Relaxed structures from a DFT study of an ordered monolayer of the carboxylic acid C19H38O2 (R-COOH → RCOO* + H*, R = octadecyl, H* on a surface anion) on bare AlN(10-10)

They can include metastable forms, forms that only their symmetry keeps from distorting, and reference structures, such as a clean host or a free molecule. Many lattices were held, and may come from another functional. Learned potentials proposed many of the starting structures, and made any amorphous part.

A slab (40 Al, 38 C, 76 H, 40 N and 4 O atoms), relaxed in rev-vdW-DF2 with the first 40 atoms held:
198
Lattice="-1.9475 10.235 0 -7.8182 1.4622 0 0 0 54" pbc="T T F"
N -2.256 0.931 1
N -7.336 3.856 1
N -4.598 5.318 1
N -1.861 6.78 1
N -6.941 9.704 1
Al -6.512 2.313 1.201
Al -3.774 3.775 1.201
Al -1.037 5.237 1.201
Al -6.117 8.161 1.201
Al -3.379 9.623 1.201
Al -1.162 2.178 1.763
N -4.794 2.39 1.84
N -2.057 3.852 1.84
Al -6.243 5.102 1.763
Al -3.505 6.564 1.763
N -7.137 6.777 1.84
N -4.399 8.239 1.84
Al -8.585 9.489 1.763
Al -5.847 10.951 1.763
N -9.48 11.163 1.84
N -0.898 1.683 3.64
N -5.979 4.608 3.64
N -3.241 6.07 3.64
N -8.321 8.994 3.64
N -5.583 10.456 3.64
Al -0.01 0.019 3.68
Al -5.09 2.944 3.68
Al -2.352 4.406 3.68
Al -7.433 7.33 3.68
Al -4.695 8.792 3.68
Al -2.541 1.465 4.512
N -6.175 1.681 4.535
N -3.437 3.143 4.535
Al -7.621 4.389 4.512
Al -4.884 5.851 4.512
N -8.517 6.067 4.535
Al -2.146 7.314 4.512
N -5.78 7.529 4.535
N -3.042 8.991 4.535
Al -7.226 10.238 4.512
Al -6.452 2.204 6.341
N -7.342 3.88 6.323
Al -0.99 5.134 6.343
N -4.595 5.344 6.337
N -1.891 6.803 6.334
N -6.958 9.716 6.324
N -2.265 0.96 6.351
Al -3.709 3.662 6.354
Al -6.053 8.042 6.354
Al -3.321 9.504 6.356
Al -1.157 2.22 7.221
N -4.809 2.399 7.235
Al -6.246 5.133 7.211
N -7.167 6.789 7.223
N -4.418 8.272 7.248
Al -8.611 9.514 7.212
Al -5.872 10.953 7.221
N -9.484 11.201 7.234
N -2.065 3.89 7.267
Al -3.523 6.6 7.276
Al -5.031 2.94 9.048
N -5.949 4.597 8.998
Al -7.394 7.346 9.029
N -8.346 8.981 8.999
N -0.842 1.686 9.07
Al -2.396 4.385 9.101
N -3.243 6.074 9.14
Al -4.68 8.745 9.133
Al -1.985 10.195 9.058
N -5.606 10.425 9.066
Al -2.574 1.531 9.689
N -6.149 1.642 9.89
N -3.413 3.086 9.908
Al -7.564 4.422 9.879
Al -4.969 5.945 9.905
N -8.501 6.039 9.907
Al -2.177 7.432 9.917
N -5.818 7.537 9.896
N -3.05 9.017 9.924
Al -7.255 10.178 9.898
H -6.345 1.905 10.865
H -8.642 6.354 10.877
O -6.97 4.072 11.612
O -5.012 5.213 11.638
O -1.495 6.986 11.63
O -7.418 9.691 11.691
C -5.784 4.308 12.083
C -8.218 8.816 12.184
H -3.369 3.214 12.275
H -5.883 7.623 12.758
H -5.738 2.425 13.023
H -1.456 1.693 13.234
C -5.297 3.423 13.192
C -3.774 3.328 13.296
H -8.378 7.191 13.521
C -7.849 8.159 13.489
H -3.362 4.27 13.696
C -6.341 7.972 13.701
H -3.839 1.226 13.775
H -5.873 8.947 13.925
H -5.752 3.778 14.137
H -4.081 6.456 14.131
C -1.853 1.922 14.243
C -3.362 2.147 14.169
H -7.431 1.676 14.325
H -8.293 8.767 14.304
H -1.35 2.858 14.562
H -6.543 6.009 14.581
C -6.06 6.977 14.83
H -3.961 10.103 14.891
C -4.569 6.744 15.082
C -1.494 0.793 15.209
H -3.761 2.278 15.194
C -7.817 1.978 15.317
H -2.312 5.184 15.429
H -4.098 7.699 15.388
H -7.474 10.644 15.518
H -7.291 2.918 15.582
H -6.546 7.318 15.766
H -4.776 4.727 15.854
C -4.292 5.68 16.15
H -2.085 8.725 16.061
H -1.894 1.037 16.213
C -9.414 11.14 16.346
C -2.803 5.424 16.393
C -7.911 10.912 16.5
H -8.404 5.214 16.601
H -5.609 9.352 16.721
H -5.479 1.629 16.794
H -2.324 6.357 16.75
H -3.038 3.375 17.053
H -4.776 5.974 17.101
H -8.034 8.876 17.219
H -2.026 9.956 17.328
C -2.527 4.297 17.392
C -7.562 9.832 17.522
C -1.036 4.006 17.58
C -6.06 9.614 17.698
H -6.639 3.78 17.764
H -8.341 6.391 17.917
H -3.77 8.041 17.937
H -5.584 10.567 18.003
H -1.269 1.958 18.25
H -2.98 4.551 18.369
H -6.204 7.577 18.409
H -8.014 10.092 18.5
C -0.749 2.881 18.577
C -7.075 4.051 18.746
C -5.728 8.529 18.721
C -4.228 8.299 18.91
H -4.835 2.389 18.97
H -6.556 4.981 19.057
H -1.956 6.698 19.15
H -3.749 9.246 19.228
H -7.28 2.011 19.447
H -1.186 3.141 19.56
H -4.396 6.259 19.608
H -6.186 8.789 19.694
C -6.774 2.946 19.761
C -5.279 2.677 19.943
C -3.912 7.203 19.928
C -2.415 6.958 20.123
H -3.036 1.041 20.197
H -4.774 3.618 20.239
H -7.975 6.812 20.344
H -1.928 7.9 20.444
H -7.219 3.216 20.738
H -7.432 10.891 20.694
H -2.601 4.917 20.816
H -4.373 7.462 20.901
C -4.977 1.598 20.983
C -2.107 5.855 21.137
C -3.482 1.329 21.169
C -8.429 7.061 21.323
H -3.182 9.938 21.428
H -2.979 2.27 21.468
H -6.143 5.438 21.544
H -7.935 7.995 21.657
H -5.63 9.539 21.909
H -5.419 1.894 21.954
H -0.792 3.548 21.982
H -2.559 6.116 22.114
C -5.128 10.481 22.207
C -8.12 5.944 22.321
C -3.634 10.218 22.399
C -6.622 5.7 22.503
H -1.186 0.923 22.706
H -9.18 10.039 22.667
H -6.119 6.604 22.886
H -3.83 8.19 23.119
H -6.424 4.881 23.212
H -5.577 10.77 23.177
H -8.58 6.191 23.296
C -3.332 9.128 23.429
C -1.835 8.878 23.616
H -9.141 11.252 23.964
H -1.643 8.083 24.354
H -3.787 9.407 24.397

A slab (40 Al, 38 C, 76 H, 40 N and 4 O atoms), relaxed in rev-vdW-DF2 with the first 40 atoms held:
198
Lattice="-13.2937 -1.4621 0 -0.3952 -5.8486 0 0 0 54" pbc="T T F"
N -5.389 -6.379 1
N -13.207 -4.917 1
N -2.651 -4.917 1
N -10.469 -3.455 1
N -7.731 -1.993 1
Al -12.383 -6.46 1.201
Al -9.645 -4.998 1.201
Al -6.907 -3.536 1.201
Al -4.17 -2.074 1.201
Al -1.432 -0.612 1.201
N -10.665 -6.383 1.84
Al -4.295 -5.133 1.763
N -7.927 -4.92 1.84
Al -12.113 -3.671 1.763
Al -1.557 -3.671 1.763
N -5.19 -3.458 1.84
Al -9.376 -2.209 1.763
N -13.008 -1.996 1.84
N -2.452 -1.996 1.84
Al -6.638 -0.747 1.763
N -4.031 -5.627 3.64
N -11.849 -4.165 3.64
N -1.293 -4.165 3.64
N -9.112 -2.703 3.64
N -6.374 -1.241 3.64
Al -10.961 -5.829 3.68
Al -0.405 -5.829 3.68
Al -8.223 -4.367 3.68
Al -5.485 -2.905 3.68
Al -2.747 -1.443 3.68
N -12.045 -7.092 4.535
Al -5.674 -5.846 4.512
N -9.308 -5.63 4.535
Al -2.936 -4.384 4.512
N -6.57 -4.168 4.535
Al -10.754 -2.921 4.512
Al -0.198 -2.921 4.512
N -3.832 -2.706 4.535
Al -8.017 -1.459 4.512
N -1.094 -1.244 4.535
Al -12.325 -6.563 6.344
N -5.402 -6.372 6.326
Al -9.586 -5.112 6.348
N -13.219 -4.886 6.327
Al -6.853 -3.644 6.341
N -10.474 -3.432 6.333
N -7.75 -1.971 6.328
N -2.661 -4.885 6.357
Al -4.104 -2.201 6.357
Al -1.372 -0.721 6.359
Al -7.054 -6.568 7.211
N -10.682 -6.369 7.233
Al -4.317 -5.136 7.229
N -7.938 -4.883 7.242
Al -12.129 -3.632 7.213
Al -1.556 -3.62 7.241
N -5.211 -3.461 7.234
Al -9.384 -2.187 7.244
N -13.016 -1.951 7.243
N -2.469 -1.959 7.254
Al -10.908 -5.817 9.042
N -11.843 -4.168 8.995
Al -5.449 -2.915 9.041
N -6.38 -1.268 8.993
N -4.051 -5.662 9.09
Al -8.264 -4.404 9.07
N -1.253 -4.15 9.099
N -9.099 -2.701 9.098
Al -2.711 -1.48 9.143
Al -0.047 -0.015 9.074
Al -2.988 -4.287 9.714
N -12.024 -7.109 9.878
Al -5.715 -5.902 9.901
N -9.318 -5.625 9.912
N -6.555 -4.214 9.896
Al -10.774 -2.936 9.875
Al -0.19 -2.8 9.914
N -3.842 -2.733 9.9
Al -8.04 -1.352 9.881
N -1.084 -1.232 9.932
H -12.194 -6.831 10.855
H -6.738 -3.917 10.865
O -12.777 -4.72 11.632
O -7.411 -1.807 11.605
O -5.897 -6.428 11.684
O -10.929 -3.41 11.657
C -11.681 -4.314 12.162
H -3.602 -2.229 12.228
C -6.346 -1.404 12.194
H -1.704 -3.517 12.741
H -3.019 -4.705 12.856
H -5.351 -3.892 12.874
H -9.148 -4.705 12.986
C -3.617 -2.648 13.247
H -11.318 -6.051 13.292
C -2.599 -3.79 13.328
C -11.23 -4.958 13.447
C -5.039 -3.097 13.578
C -6.071 -1.947 13.566
C -9.809 -4.587 13.864
H -3.314 -1.837 13.941
H -0.376 -5.095 13.978
H -7.027 -2.294 13.987
H -9.768 -3.517 14.143
H -11.97 -4.712 14.233
H -5.676 -1.127 14.182
H -7.23 -5.117 14.49
H -5.08 -3.547 14.588
H -9.344 -6.518 14.703
H -1.156 -0.362 14.676
C -1.079 -5.219 14.824
C -2.139 -4.115 14.753
C -9.293 -5.454 15.011
H -1.714 -3.187 15.189
H -11.384 -1.676 15.331
C -7.853 -5.12 15.405
H -3.002 -4.382 15.395
H -5.237 -5.876 15.664
H -7.803 -4.089 15.805
H -9.956 -5.359 15.894
C -13.591 -6.656 16.137
H -12.434 -2.842 16.149
H -7.061 -1.285 16.074
C -12.041 -1.807 16.213
H -13.179 -5.636 16.282
C -7.259 -6.1 16.419
C -5.755 -5.934 16.642
H -2.754 -1.146 16.63
H -9.355 -2.375 16.658
H -0.987 -5.359 16.988
H -5.003 -2.192 16.966
H -5.552 -4.968 17.143
H -7.789 -6.006 17.385
H -10.315 -3.62 17.468
C -9.989 -2.563 17.546
C -11.212 -1.65 17.489
C -4.753 -1.228 17.457
H -11.275 -6.444 17.574
C -3.238 -1.135 17.627
H -0.627 -2.197 17.755
H -7.307 -3.112 17.94
H -2.892 -3.237 18.019
H -3.375 -6.007 18.083
H -11.855 -1.836 18.37
C -2.664 -2.259 18.489
H -5.232 -1.262 18.455
H -8.273 -4.359 18.738
C -1.159 -2.144 18.725
C -7.928 -3.31 18.835
C -9.148 -2.391 18.811
H -8.82 -1.336 18.895
H -11.829 -4.524 19.053
H -5.264 -3.956 19.139
H -0.938 -1.142 19.143
H -0.765 -4.215 19.227
H -3.183 -2.261 19.469
C -0.606 -3.212 19.67
H -9.777 -2.588 19.7
H -6.255 -5.195 19.919
C -12.417 -4.488 19.992
C -5.869 -4.163 20.043
C -7.054 -3.197 20.082
H -6.684 -2.157 20.187
H -3.23 -4.962 20.275
H -9.799 -5.342 20.36
H -12.262 -3.474 20.411
H -12.009 -6.539 20.554
H -1.186 -3.195 20.613
C -11.865 -5.523 20.972
H -7.666 -3.399 20.982
H -4.266 -6.157 21.063
C -3.828 -5.146 21.189
C -10.386 -5.318 21.299
C -4.958 -4.119 21.268
H -4.527 -3.103 21.373
H -0.775 -0.18 21.403
H -7.766 -6.179 21.623
H -10.243 -4.304 21.723
H -12.456 -5.492 21.908
H -9.582 -1.52 21.854
H -5.555 -4.294 22.184
H -1.831 -1.368 22.203
C -9.822 -6.354 22.271
C -1.401 -0.356 22.294
C -2.899 -5.152 22.404
H -2.449 -4.148 22.522
C -8.337 -6.156 22.573
H -5.294 -1.2 22.858
H -8.18 -5.145 22.997
H -7.533 -2.359 23.111
H -10.397 -6.322 23.217
H -0.738 -0.35 23.174
H -3.495 -5.329 23.318
C -7.363 -1.35 23.53
C -5.872 -1.15 23.796
H -6.075 -6.013 24.252
H -5.47 -1.918 24.476
H -7.921 -1.317 24.484

A slab (40 Al, 38 C, 76 H, 40 N and 4 O atoms), relaxed in rev-vdW-DF2 with the first 40 atoms held:
198
Lattice="-1.9475 10.235 0 -7.8182 1.4622 0 0 0 54" pbc="T T F"
N -2.256 0.931 1
N -7.336 3.856 1
N -4.598 5.318 1
N -1.861 6.78 1
N -6.941 9.704 1
Al -6.512 2.313 1.201
Al -3.774 3.775 1.201
Al -1.037 5.237 1.201
Al -6.117 8.161 1.201
Al -3.379 9.623 1.201
Al -1.162 2.178 1.763
N -4.794 2.39 1.84
N -2.057 3.852 1.84
Al -6.243 5.102 1.763
Al -3.505 6.564 1.763
N -7.137 6.777 1.84
N -4.399 8.239 1.84
Al -8.585 9.489 1.763
Al -5.847 10.951 1.763
N -9.48 11.163 1.84
N -0.898 1.683 3.64
N -5.979 4.608 3.64
N -3.241 6.07 3.64
N -8.321 8.994 3.64
N -5.583 10.456 3.64
Al -0.01 0.019 3.68
Al -5.09 2.944 3.68
Al -2.352 4.406 3.68
Al -7.433 7.33 3.68
Al -4.695 8.792 3.68
Al -2.541 1.465 4.512
N -6.175 1.681 4.535
N -3.437 3.143 4.535
Al -7.621 4.389 4.512
Al -4.884 5.851 4.512
N -8.517 6.067 4.535
Al -2.146 7.314 4.512
N -5.78 7.529 4.535
N -3.042 8.991 4.535
Al -7.226 10.238 4.512
N -2.272 0.944 6.323
Al -3.712 3.668 6.34
N -4.604 5.343 6.325
N -1.859 6.804 6.337
Al -6.069 8.058 6.346
N -6.973 9.726 6.333
Al -6.455 2.193 6.356
N -7.345 3.885 6.353
Al -8.788 6.587 6.354
Al -3.316 9.504 6.354
Al -3.926 0.741 7.206
Al -1.187 2.181 7.221
N -4.798 2.429 7.228
N -2.069 3.863 7.235
Al -6.237 5.145 7.222
Al -3.508 6.595 7.215
N -4.428 8.251 7.227
N -9.499 11.194 7.247
N -7.144 6.814 7.271
Al -8.607 9.521 7.272
Al -5.116 2.889 9.05
Al -2.292 4.406 9.048
N -3.213 6.063 9.005
Al -4.654 8.808 9.036
N -5.608 10.44 8.99
N -0.919 1.651 9.068
N -5.923 4.614 9.073
Al -7.476 7.307 9.109
N -8.331 8.991 9.134
Al -9.759 11.67 9.131
Al -7.656 4.457 9.691
Al -2.572 1.398 9.892
N -6.175 1.704 9.907
N -3.41 3.105 9.874
Al -4.826 5.886 9.889
N -8.496 6.011 9.917
Al -2.233 7.408 9.919
N -5.763 7.506 9.92
N -3.078 9.005 9.902
Al -7.262 10.346 9.888
H -3.595 3.367 10.851
H -5.887 7.837 10.889
O -4.227 5.525 11.623
O -6.655 9.989 11.637
O -2.841 1.05 11.71
O -2.267 6.663 11.655
C -3.049 5.772 12.108
C -5.772 10.672 12.264
H -8.468 6.055 12.396
H -3.052 3.922 13.118
C -2.592 4.917 13.259
C -1.072 4.792 13.397
H -3.66 8.97 13.44
H -6.558 4.68 13.548
H -8.462 7.218 13.727
C -5.921 10.771 13.753
H -1.15 2.727 14.026
H -6.986 10.986 13.951
H -3.363 1.378 14.113
H -6.064 8.627 14.052
H -3.052 5.32 14.182
C -8.512 5.139 14.373
C -7.005 4.928 14.531
C -4.005 9.213 14.464
C -5.511 9.482 14.483
H -1.686 7.593 14.623
H -4.712 3.34 14.782
H -3.47 10.14 14.754
H -6.529 5.877 14.85
H -4.125 7.154 15.125
H -7.144 2.879 15.209
H -1.137 3.881 15.368
C -3.634 8.097 15.44
C -6.675 3.827 15.542
H -5.847 9.574 15.531
C -2.131 7.867 15.599
C -5.178 3.597 15.752
H -7.667 7.744 15.908
H -9.469 10.283 15.896
H -2.878 2.051 16.035
H -4.703 4.544 16.078
H -5.332 1.549 16.441
H -2.294 5.841 16.354
H -4.062 8.336 16.434
H -7.145 4.073 16.514
C -1.816 6.798 16.647
C -4.866 2.5 16.773
C -8.141 8.027 16.867
C -3.37 2.276 17
H -1.157 0.581 17.126
H -5.885 6.433 17.15
H -7.666 8.982 17.172
H -2.907 3.218 17.356
H -8.329 6.007 17.619
H -2.288 7.084 17.608
H -5.35 2.748 17.738
H -5.532 10.465 17.678
C -7.84 6.956 17.915
C -3.057 1.154 17.991
C -1.562 0.857 18.119
C -6.345 6.711 18.118
H -9.098 10.869 18.282
H -1.029 1.784 18.414
H -4.089 5.1 18.377
H -5.857 7.658 18.423
H -6.533 4.683 18.848
H -3.717 9.056 18.825
H -8.301 7.244 18.88
H -3.471 1.412 18.985
C -3.192 9.986 19.125
C -6.04 5.629 19.153
C -4.544 5.377 19.348
C -9.514 11.159 19.267
H -7.243 9.564 19.523
H -7.043 1.858 19.552
H -2.3 3.744 19.588
H -4.052 6.323 19.652
H -1.874 7.664 19.986
H -4.742 3.351 20.081
H -6.496 5.907 20.122
H -3.606 10.261 20.114
C -9.203 10.071 20.295
C -4.238 4.292 20.381
C -7.707 9.823 20.494
C -2.743 4.027 20.562
H -0.533 2.37 20.729
H -5.424 8.248 20.769
H -7.222 10.766 20.819
H -2.239 4.967 20.862
H -7.869 7.777 21.182
H -2.96 2.006 21.312
H -1.843 8.881 21.265
H -4.682 4.575 21.354
C -7.401 8.725 21.514
C -2.431 2.94 21.592
C -0.934 2.654 21.721
C -5.905 8.5 21.734
H -6.543 2.446 21.812
H -8.228 5.051 22.003
H -3.602 6.901 22.014
H -5.439 9.449 22.066
H -6.067 6.458 22.427
H -1.128 0.629 22.465
H -7.879 8.978 22.48
H -2.84 3.237 22.577
C -0.591 1.561 22.733
C -6.909 2.734 22.815
C -5.594 7.403 22.755
C -4.095 7.183 22.96
H -6.375 3.668 23.073
H -3.607 8.102 23.325
H -9.018 10.935 23.59
H -0.966 1.852 23.734
H -3.896 6.385 23.693
H -6.069 7.661 23.72
H -5.469 1.438 23.831
C -6.552 1.644 23.825
H -6.843 1.938 24.847
